DFT results

Q: What does TASK give for orthorhombic FeSi₂ (-3% biaxial strain in the (100) plane)?
A: The calculated smallest direct gap is 1.064 eV.
Experimentally, unstrained FeSi2 (β, Cmce) has a smallest direct gap of 0.87 eV (77 K, optical measurements).

Task: estimate the LAK result for Sc₂TiInO₆ in R3 (at 6 GPa).
Answer: density of states within about 0.2 eV of the Fermi level 0.359 states/eV per atom, spin polarisation near the Fermi level 100 % and largest spin moment on one atom 0.787 μB

Task: estimate the r2SCAN result for MnZnCr₃AlSe₈ in R3m.
Answer: net moment 1.00 μB per atom

Q: What does LDA give for V₂Pt₃ in Immm (remark: doubtful: it includes the strain energy of another functional's geometry)?
A: The energy of formation is -0.55 eV per atom.

Q: What does r2SCAN+rVV10 give for C₈H₉NOS in P1̄ (at 3 GPa)?
A: The calculated smallest direct gap is 3.634 eV.

Q: What does PET-OMat-S (machine-learned potential) give for CaLaGaSn in Amm2?
A: The volume is 29.7 Å³ per atom.

Q: What does HSE06 give for D019 Ti₃In in P6₃/mmc (+1% biaxial strain in the (0001) plane)?
A: The density of states within about 0.2 eV of the Fermi level is 0.444 states/eV per atom.

Task: estimate the LDA result for HfTiTa2Se2Te6 in P1 (remark: doubtful: it includes the strain energy of another functional's geometry).
Answer: energy of formation -0.63 eV per atom

Task: estimate the PBEsol result for Ca2Fe2Ge2N in C2/m.
Answer: energy of formation -0.67 eV per atom

Q: What does PET-OMat-S (machine-learned potential) give for full-Heusler Co₂FeSi?
A: The volume is 11.1 Å³ per atom.

Q: What does LDA give for Y₂Co₅Sb₂ in P4/mmm?
A: The density of states within about 0.2 eV of the Fermi level is 1.030 states/eV per atom, the spin polarisation near the Fermi level is -63.55 %, the shear modulus (Hill average) is 26.11 GPa, the Young's modulus (Hill average) is 73.44 GPa, the elastic constant C11 is 146.4 GPa and the elastic constant C12 is 114.8 GPa.

Task: estimate the GW (G₀W₀@r2SCAN) result for W₂SSeTe₂ in P3m1.
Answer: calculated band gap 0.69 eV